Computed values

At the harmonic transition-state theory on RPBE//rev-vdW-DF2 level, CH₃CH(CH₃)OH(a) → CH₃C(CH₃)OH(a) + H(a) on Ir(111) precovered with 1.9 hexafluoroacetylacetonato ligands/nm² (1.61 nm² cell, hfac: hexafluoroacetylacetonate) (remark: the barrier may be too low, as DFT didn't follow the whole path; any barrier to entering the layer is left out; may be too fast, as any rise to the separated fragments isn't counted) shows a base-10 logarithm of the reaction probability per incident gas molecule at 300 °C, if not blocked by the layer of -12.0.
According to harmonic transition-state theory on rev-vdW-DF2, the surface reaction SiH₂Cl₂* → SiHCl₂* + H* on nickel-terminated δ-Ni₂Si(100) (axes b < a < c) precovered with 5.7 chlorine atoms/nm² (1.05 nm² of surface per periodic cell) (remark: this method missed its lab check on clean surfaces' barriers) has a base-10 logarithm of the reaction probability per incident gas molecule at 300 °C, if not blocked by the layer of 0.0.
At the harmonic transition-state theory on optB88-vdW//rev-vdW-DF2 level, the reaction Ni(tmeda)Cl2* → Ni(tmeda)Cl* + Cl* on Ni/Si-terminated NiSi(111) precovered with 3.9 I per nm² (1.54 nm² cell, tmeda: tetramethylethylenediamine) (remark: the same calculation in rev-vdW-DF2 missed its lab check on clean surfaces' barriers; any barrier to entering the layer is left out; may be too fast, as any rise to the separated fragments isn't counted) shows a base-10 logarithm of the reaction probability per incident gas molecule at 300 °C, if not blocked by the layer of 0.0.
At the harmonic transition-state theory on optB88-vdW//rev-vdW-DF2 level, the reaction MoH2Cp2* → MoH2(cyclo[CCHCHCHCH])(Cp)* + H* on Mo(110) precovered with 10.3 CO per nm² (1.75 nm² of surface per periodic cell) (remark: the same calculation in rev-vdW-DF2 missed its lab check on clean surfaces' barriers; the barrier may be far too high, as the path may not begin at the reactant's lowest pose; any barrier to entering the layer is left out; may be too fast, as any rise to the separated fragments isn't counted) shows a base-10 logarithm of the reaction probability per incident gas molecule at 300 °C, if not blocked by the layer of 0.0.
At the harmonic transition-state theory on optB88-vdW//rev-vdW-DF2 level, SiCl₃OH* splitting into SiCl₃* and OH* on the (112) facet of tetragonal WSi₂, Si-terminated, with 12.9 O per nm² preadsorbed (1.24 nm² of surface per periodic cell) (remark: the same calculation in rev-vdW-DF2 missed its lab check on clean surfaces' barriers; the surface itself rearranges; may include a further rebuilding of the surface; only an estimate, as no saddle converged) shows a base-10 logarithm of the reaction probability per incident gas molecule at 300 °C, if not blocked by the layer of -9.2.
At the harmonic transition-state theory on RPBE//rev-vdW-DF2 level, the reaction CH3CH2I* → CH3CHI* + H* on Ru(0001) precovered with 2.0 CH2CHCHCH2 per nm² (1.02 nm² cell) (remark: any barrier to entering the layer is left out; only an estimate, as no saddle converged; further bonds break past the saddle) shows a base-10 logarithm of the reaction probability per incident gas molecule at 300 °C, if not blocked by the layer of -14.8.
At the harmonic transition-state theory on r2SCAN+rVV10//rev-vdW-DF2 level, the reaction SiH3CH3* → SiH2CH3* + H* on Co/Si-terminated CoSi(100) precovered with 3.4 CH2CHCH2 per nm² (1.17 nm² cell) (remark: the same calculation in rev-vdW-DF2 missed its lab check on clean surfaces' barriers; the barrier may be too high, as the path starts above the reactants' lowest state; the layer rearranges into a higher form than its reference, and a lower one may exist; the slab's lower magnetic state isn't used) shows a base-10 logarithm of the reaction probability per incident gas molecule at 300 °C, if not blocked by the layer of 0.0.
According to harmonic transition-state theory on RPBE//rev-vdW-DF2, the elementary step SiHCl₃* → SiCl₃* + H* on the Cp-precovered (4.0 per nm²) Si-terminated CoSi₂(111) surface (1.49 nm² of surface per periodic cell) (remark: the layer has a lower arrangement that the search missed; the barrier may be too low, as DFT didn't follow the whole path; may be too fast, as any rise to the separated fragments isn't counted) has a base-10 logarithm of the reaction probability per incident gas molecule at 300 °C, if not blocked by the layer of -23.9.
According to harmonic transition-state theory on r2SCAN+rVV10//rev-vdW-DF2, the reaction RhCl3* → RhCl2* + Cl* on Rh(111) precovered with 9.9 Si per nm² (1.01 nm² cell) (remark: the same calculation in rev-vdW-DF2 missed its lab check on clean surfaces' barriers; the slab's lower magnetic state isn't used; may be too fast, as any rise to the separated fragments isn't counted) has a log10 of the reactive sticking probability at 300 °C of 0.0.
According to harmonic transition-state theory on r2SCAN+rVV10//rev-vdW-DF2, the reaction Al(C2H5)3* → Al(C2H5)2* + C2H5* on Al/Rh-terminated RhAl(110) precovered with 4.0 C2H5 per nm² (1.01 nm² cell) (remark: the same calculation in rev-vdW-DF2 missed its lab check on clean surfaces' barriers; the barrier may be too high, as the path starts above the reactants' lowest state; the layer rearranges into a higher form than its reference, and a lower one may exist; the saddle is mainly another motion than the bond's breaking; may be too fast, as any rise to the separated fragments isn't counted) has a base-10 logarithm of the reaction probability per incident gas molecule at 300 °C, if not blocked by the layer of -1.9.
According to harmonic transition-state theory on RPBE//rev-vdW-DF2, the reaction Ti(N(CH3)2)2Cl2* → Ti(N(CH3)2)2Cl* + Cl* on Al-terminated γ-TiAl(110) precovered with 3.7 N(CH3)2 per nm² (1.37 nm² of surface per periodic cell) (remark: may include the slab's own magnetism; the program warned about an electronic state; the layer rearranges into a higher form than its reference, and a lower one may exist; may be too fast, as any rise to the separated fragments isn't counted) has a base-10 logarithm of the reaction probability per incident gas molecule at 300 °C, if not blocked by the layer of -43.2.
At the harmonic transition-state theory on optB88-vdW//rev-vdW-DF2 level, the reaction Cu(hfac)(vtms)* → Cu(CF3C(O)CC(CF3)O)(vtms)* + H* on Al-terminated θ-CuAl2(001) precovered with 13.7 H per nm² (1.83 nm² cell, hfac: hexafluoroacetylacetonate, vtms: vinyltrimethylsilane, SiC5H12) (remark: the same calculation in rev-vdW-DF2 missed its lab check on clean surfaces' barriers; the barrier may be far too high, as the path may not begin at the reactant's lowest pose; the surface itself rearranges; the layer rearranges into a higher form than its reference, and a lower one may exist; may include a further rebuilding of the surface; may be too fast, as any rise to the separated fragments isn't counted) shows a base-10 logarithm of the reaction probability per incident gas molecule at 300 °C, if not blocked by the layer of -5.5.
According to harmonic transition-state theory on optB88-vdW//rev-vdW-DF2, cleavage of RuF₅* into RuF₄* and F* on CsCl-structured RuSi(110) with Ru/Si termination and 4.1 preadsorbed I per nm² (0.97 nm² of surface per periodic cell) (remark: the same calculation in rev-vdW-DF2 missed its lab check on clean surfaces' barriers; the layer rearranges into a higher form than its reference, and a lower one may exist; no saddle, as the path falls straight to the products; may be too fast, as any rise to the separated fragments isn't counted) has a base-10 logarithm of the reaction probability per incident gas molecule at 300 °C, if not blocked by the layer of 0.0.
At the harmonic transition-state theory on r2SCAN+rVV10//rev-vdW-DF2 level, the reaction Ni(iPr-amd)2* → Ni(iPr-amd)* + iPr-amd* on Al/Ni-terminated NiAl(110) precovered with 3.0 C2H5 per nm² (1.64 nm² cell, iPr-amd: N,N'-diisopropylacetamidinate) (remark: the same calculation in rev-vdW-DF2 missed its lab check on clean surfaces' barriers; the surface itself rearranges; any barrier to entering the layer is left out; DFT didn't follow the whole path; may be too fast, as any rise to the separated fragments isn't counted) shows a base-10 logarithm of the reaction probability per incident gas molecule at 300 °C, if not blocked by the layer of -4.6.
According to harmonic transition-state theory on rev-vdW-DF2, the reaction AlH3(N(CH3)3)* → AlH2(N(CH3)3)* + H* on Al-terminated Al3Ta(110) precovered with 7.2 Br per nm² (1.4 nm² of surface per periodic cell) (remark: this method missed its lab check on clean surfaces' barriers; the layer has a lower arrangement that the search missed; the surface itself rearranges; may include a further rebuilding of the surface; may be too fast, as any rise to the separated fragments isn't counted) has a base-10 logarithm of the reaction probability per incident gas molecule at 300 °C, if not blocked by the layer of -3.1.
At the harmonic transition-state theory on optB88-vdW//rev-vdW-DF2 level, the decomposition of SiH₂Cl₂* into SiH₂Cl* and Cl* over Si-terminated C54 TiSi₂(111) with N(CH₃)₂ preadsorbed at 3.7 × 10¹⁴ cm⁻² (1.36 nm² of surface per periodic cell) (remark: the same calculation in rev-vdW-DF2 missed its lab check on clean surfaces' barriers; the layer rearranges into a higher form than its reference, and a lower one may exist; any barrier to entering the layer is left out) shows a base-10 logarithm of the reaction probability per incident gas molecule at 300 °C, if not blocked by the layer of -9.4.
At the harmonic transition-state theory on optB88-vdW//rev-vdW-DF2 level, the reaction PtCl2(CO)2* → PtCl2(CO)* + CO* on Si-terminated PtSi(011) (axes b < a < c) precovered with 2.5 H per nm² (1.58 nm² cell) (remark: the same calculation in rev-vdW-DF2 missed its lab check on clean surfaces' barriers; a lower path, on which other bonds change too, may exist; any barrier to entering the layer is left out; may be too fast, as any rise to the separated fragments isn't counted) shows a base-10 logarithm of the reaction probability per incident gas molecule at 300 °C, if not blocked by the layer of 0.0.
At the harmonic transition-state theory on rev-vdW-DF2 level, the reaction Ru(C6H6)(chd)* → Ru(C6H6)* + chd* on Al-terminated RuAl(100) precovered with 22.3 Ru per nm² (1.61 nm² cell, chd: 1,3-cyclohexadiene) (remark: this method missed its lab check on clean surfaces' barriers; the search may have missed a lower arrangement of the layer; no saddle, and the path may rise further; may be too fast, as any rise to the separated fragments isn't counted) shows a log10 of the reactive sticking probability at 300 °C of 0.0.
At the harmonic transition-state theory on RPBE//rev-vdW-DF2 level, SiH₃Cl* → SiH₃* + Cl* on I-precovered, Si-terminated tetragonal MoSi₂(112) (5.6 I/nm²) (1.24 nm² of surface per periodic cell) (remark: the barrier may be too high, as the path starts above the reactants' lowest state; the surface itself rearranges; the layer rearranges into a higher form than its reference, and a lower one may exist; the search may have missed a lower arrangement of the layer) shows a base-10 logarithm of the reaction probability per incident gas molecule at 300 °C, if not blocked by the layer of -27.5.
At the harmonic transition-state theory on r2SCAN+rVV10//rev-vdW-DF2 level, the reaction Rh(CH2CHCH2)(CO)2* → Rh(CH2CCH2)(CO)2* + H* on Si-terminated MnP-type RhSi(011) (axes b < a < c) precovered with 7.6 CH3 per nm² (1.58 nm² of surface per periodic cell) (remark: the same calculation in rev-vdW-DF2 missed its lab check on clean surfaces' barriers; the barrier may be far too high, as the path may not begin at the reactant's lowest pose; the layer rearranges into a higher form than its reference, and a lower one may exist; the search may have missed a lower arrangement of the layer; the barrier may be too low, as DFT didn't follow the whole path; may be too fast, as any rise to the separated fragments isn't counted) shows a base-10 logarithm of the reaction probability per incident gas molecule at 300 °C, if not blocked by the layer of -15.6.
At the harmonic transition-state theory on rev-vdW-DF2 level, bond scission in AlH(CH₃)₂* to give AlH(CH₃)* and CH₃* on Al-terminated Al₃Ti(110) with a pre-existing F adlayer of 15.0 atoms per nm² (1.4 nm² of surface per periodic cell) (remark: this method missed its lab check on clean surfaces' barriers; the layer has a lower arrangement that the search missed; the barrier may be too high, as the path starts above the reactants' lowest state; the saddle has no imaginary mode on a rigid slab; the surface itself rearranges; the layer rearranges into a higher form than its reference, and a lower one may exist; may include a further rebuilding of the surface; the saddle is mainly another motion than the bond's breaking) shows a base-10 logarithm of the reaction probability per incident gas molecule at 300 °C, if not blocked by the layer of -12.5.
According to harmonic transition-state theory on RPBE//rev-vdW-DF2, the elementary step MoO₂Br₂* → MoOBr₂* + O* on the Si termination of Mo₃Si(110) at 5.9 nm⁻² I precoverage (1.35 nm² of surface per periodic cell) (remark: the layer rearranges into a higher form than its reference, and a lower one may exist; may be too fast, as any rise to the separated fragments isn't counted) has a base-10 logarithm of the reaction probability per incident gas molecule at 300 °C, if not blocked by the layer of -25.6.
According to harmonic transition-state theory on rev-vdW-DF2, the reaction Sc(acac)3* → Sc(acac)2* + acac* on Al/Sc-terminated Al3Sc(111) precovered with 10.3 Sc per nm² (2.03 nm² cell, acac: acetylacetonate) (remark: this method missed its lab check on clean surfaces' barriers; the saddle has no imaginary mode on a rigid slab; may be too fast, as any rise to the separated fragments isn't counted) has a log10 of the reactive sticking probability at 300 °C of 0.0.